Within r²SCAN+rVV10, C15H14N2OS2 (space group P-1) is found to have an average Bader volume of C of 10.5 Å3, an average Bader volume of H of 5.9 Å3, an average Bader volume of O of 17.4 Å3, an average Bader volume of N of 13.0 Å3 and an average Bader volume of S of 28.6 Å3.
Within r²SCAN, Np2NiCsS4 (space group Cmcm) is found to have a (ρλ)_max (worst transport axis) of 958 ×10⁻¹⁶ Ω m² and a spin polarization of the current of 100 %.
Within r²SCAN, Zn10Ag2Sr (space group Fmmm) is found to have a V/N of 17 Å^3/atom.
Within r²SCAN, PtNi2Zr (space group I-4m2) is found to have an average interband dielectric loss factor ε″ over the 800–2500 nm band of 29.
Ga3Y5 (space group P4/ncc) was studied in r²SCAN, where its imaginary part of the interband dielectric function at 3 eV equals 7.3 and its imaginary part of the interband dielectric function at 5 eV equals 7.9.
Li6GeI8 (space group Fm-3m) was studied in HSE, where its calculated lowest direct bandgap equals 3.64 eV, its calculated band gap with SOC equals 3.25 eV and its calculated direct gap Eg,dir with spin-orbit coupling included equals 3.53 eV.
TiNbRhIr (space group I-4m2) was studied in r²SCAN, where its EFG Vzz (Ti) equals 0.43 ×10²¹ V/m², its titanium electric field gradient (EFG) asymmetry parameter equals 0.00, its magnitude of e²qQ/h at the Ti site equals 2.58 MHz, its highest Ti NQR frequency equals 0.552 MHz, its EFG Vzz (Nb) equals -1.03 ×10²¹ V/m² and its niobium electric field gradient (EFG) asymmetry parameter equals 0.00.
AlMo4V5 (space group P4/mmm) was studied in r²SCAN, where its net spin moment equals 0.0 μB per atom.
Bi3Ra4LiO12 (space group Im-3m) was studied in r²SCAN, where its effective mass of electrons equals 0.32 mₑ.
V2Ba3O7 (space group I4/mmm) was studied in r²SCAN+U shifted to the HSE06 gap, where its n∞ equals 2.21, its electronic dielectric constant equals 4.88, its index of refraction n for 589 nm light equals 2.30, its birefringence Δn at long wavelengths equals 0.146, its optical anisotropy Δn (589 nm) equals 0.172 and its direct absorption onset at α = 1 μm⁻¹ equals 3.72 eV.
Na5CsSe3 (space group Cmcm) was studied in r²SCAN+rVV10 shifted to the HSE06 gap, where its n (E ∥ a, λ = 589 nm) equals 2.07, its real part of the refractive index for E ∥ b at 589 nm equals 2.07 and its refractive index at 589 nm for light polarized along c equals 2.10.
Within r²SCAN+rVV10, NaK3Cs2Cl6 (space group C2/m) is found to have a distance to the convex hull of 58 meV/atom, an atomization energy per atom of 3.33 eV per atom and a mass density of 2.62 g/cm3.
Pr14C14Cl9 (space group Pc) was studied in r²SCAN, where its Pr 5d PDOS at EF (states/eV/Pr atom) equals 0.49, its C 2p PDOS at EF (states/eV/C atom) equals 0.21 and its Cl 3p PDOS at EF (states/eV/Cl atom) equals 0.025.
SrAs2S4 (space group P1) was studied in r²SCAN + spin-orbit coupling, where its magnitude of the valence-band spin splitting equals 21 meV and its conduction-band spin splitting Δc equals 19 meV.
Within r²SCAN, Rh4NbSc3 (space group P4/mmm) is found to have an EFG Vzz (Nb) of 0.57 ×10²¹ V/m², a niobium electric field gradient (EFG) asymmetry parameter of 0.00, a magnitude of e²qQ/h at the Nb site of 4.37 MHz and a highest Nb NQR frequency of 0.729 MHz.
BaY2MnS5 (space group I4/mcm) was studied in r²SCAN, where its distance to the convex hull equals 78 meV/atom, its atomization energy per atom equals 5.25 eV per atom and its mass density equals 4.33 g/cm3.